Calculated properties

YCo3B2 (P6/mmm), neutral Co-on-B antisite, 36-atom cell, from the pure elements
functional: AM05
remark: doubtful: it includes the strain energy of another functional's geometry
defect formation energy: 2.2 eV